First-principles data

VO2F [P21/c], (100) surface / r²SCAN+rVV10 / ionization potential 8.9 eV
BaAgSF [P4/nmm] / a fit to the RPA's screening (on r²SCAN's bands) / range-separation parameter μ 1.33 Å⁻¹